First-principles data

According to r2SCAN, KBa2BiO5 [No. 71] ((010) in-plane biaxial strain of -3%, no out-of-plane cell relaxation) (remark: without LO-TO splitting) has a top optical phonon of 658 cm-1.
According to MACE-MPA-0 (machine-learned potential), ScZrSnC [P63mc] has an energy of formation of -0.8 eV/atom.
At the r2SCAN level, Sr2PdO3 [No. 71] shows a highest zone-centre vibration of the computed cell of 731.5 cm⁻¹.
According to MACE-MPA-0 (machine-learned potential), Mg3Ga2O6 [No. 160] has a bulk modulus of 143 GPa.
At the HSE06 level, CdHg2ZnS4 [No. 38] shows a volume of 24 Å³/atom.
At the LDA+SOC level, Pb2Ge7Si [Cm] (remark: doubtful: it includes the strain energy of another functional's geometry) shows an energy of formation of 0.2 eV/atom.
According to PBEsol, In2TeS [No. 160] has an energy of formation of -0.3 eV/atom.
At the PBEsol level, SrHfO3 [No. 12] (remark: doubtful: two programs disagree under PBEsol) shows an energy of formation of -3.3 eV/atom. In the lab, SrHfO3 (Pnma) shows a formation enthalpy of -426.26 kcal/mol (298 K).